First-principles data

orthorhombic Mg$_2$PN$_3$ (space group Cmc2$_1$), neutral vacant Mg site, μ_Mg at the Mg-rich limit by r²SCAN -> formation energy 6.18 eV
tetragonal Hf$_2$Al (space group I4/mcm) by r²SCAN+rVV10 -> elongation of the equilibrium crystal shape 1, flatness of the minimum-surface-energy crystal shape 1.018, surface energy weighted by Wulff facet area fractions 2.18 J m-2, energy of formation of a 5 nm nanocrystal 0.031 eV/atom, sphericity of the Wulff shape 0.97
rhombohedral Zr$_3$ON (space group R$\bar{3}$), (0001) facet by RPBE -> RPBE adsorption energy of H -0.872 eV
TlNbOI4 (space group C2) by G0W0 from r²SCAN -> theoretical G0W0 band gap 1.34 eV
Pr2HgO2 (space group I4/mmm) by r²SCAN -> shear modulus 26 GPa, Young's modulus of elasticity 70 GPa
alpha-ZrSi (space group Pnma), (210) surface by RPBE -> RPBE adsorption energy of H -0.11 eV, RPBE adsorption energy of N -0.83 eV, difference in energy of adsorption (H minus N) at the GGA-RPBE level 0.727 eV
Co4Ni5 (space group I4/mmm) by r²SCAN -> heat of formation 0.00 eV/atom
cubic CaMg$_3$O$_4$ (space group Pm$\bar{3}$m) by HSE -> theoretical band gap E$_g$ 5.35 eV
tetragonal Sm$_2$Ru$_5$Ga$_9$ (space group I4/mmm), (112) facet by r²SCAN -> E$_{surf}$ 1.54 J m-2
tetragonal CaMg$_{12}$ (space group I4/mmm) by r²SCAN -> volume 24.3 Å^3/atom
monoclinic Au(NO$_2$)(NO$_3$)$_4$ (nitryl tetranitratoaurate) (space group P2$_1$/c), (101) facet by r²SCAN+rVV10 -> E$_{surf}$ 0.25 J m-2
Ba24Zr5RuO36 (space group P-3) by r²SCAN (remark: the magnetic order is undecided) -> magnetic moment per atom 0.03 μ_B/atom
Ag8Hg4Ge3VO16 (space group Cm), (001) surface by r²SCAN (remark: perhaps lowered by a distortion) -> E$_{surf}$ 0.46 J m-2
monoclinic BaBi$_2$O$_4$ (space group C2/m) by HSEsol -> theoretical band gap E$_g$ 3.79 eV
orthorhombic Nb$_2$H (space group C222) by r²SCAN+rVV10 -> density 7.98 g cm⁻³, energy above the lowest-energy combination of other phases 11 meV per atom, cohesion energy 5.49 eV/atom, D(E$_F$) 0.57 per eV per atom
TiV4W (space group C2/m), (110) surface by r²SCAN -> E$_{surf}$ 2.47 J m-2
cubic WMo$_3$ (space group Fm$\bar{3}$m), interstitial N atom by LDA -> single-atom nitrogen binding energy in the host -0.06 eV, lattice volume expansion due to a single nitrogen interstitial 7.4 Å3, ΔM$_{tot}$ of the cell on adding one N atom 0.00 μB
monoclinic Zn$_2$Si$_2$SbAs$_3$ (space group C2), Ag on the Zn site by the study of a defect (r²SCAN, against HSE06's band edges) -> formation energy of the defect with the Fermi level at mid-gap, under growth conditions that favour it 0.77 eV
cubic K$_2$Te (dipotassium telluride) (space group Fm$\bar{3}$m) by HSE -> theoretical band gap E$_g$ 2.94 eV
cubic TiSi (titanium monosilicide) (space group Fm$\bar{3}$m), treated as non-magnetic by r²SCAN -> volume 16.5 Å^3/atom
cubic La$_{32}$PN$_{31}$ (space group Pm$\bar{3}$m) by r²SCANh -> magnetic moment per atom 0.00 μ_B/atom
RbNi2Al9 (space group P6/mmm), (20-21) surface, no spin by r²SCAN -> vacuum work function 3.63 eV
orthorhombic Ti$_3$GeO$_8$ (space group Cmmm) by HSEsol -> theoretical smallest direct band-gap energy E$_g$,dir 3.16 eV, theoretical band gap including spin-orbit coupling 3.16 eV, density 4.84 g cm⁻³, energy above the lowest-energy combination of other phases 38 meV per atom
orthorhombic Sc$_2$PtSi (space group Amm2), (111) facet by r²SCAN -> E$_{surf}$ 1.27 J m-2